{"formula": "MoGeSi", "sg": "#12", "xc": "DFT-r2SCAN", "average DOS within approximately ±0.2 eV of the Fermi level [states/eV per atom]": 0.091}